Computed values

Formula  Space group  Functional  Remark  Result
orthorhombic CuPt2NiAl4  Cmmm, #65  hybrid DFT (HSE06)  doubtful: it includes the strain energy of another functional's geometry  formation energy per atom -0.8 eV per atom
triclinic BaSrB2S5  P1, #1  DFT (PBEsol)  -  bulk modulus K 20 GPa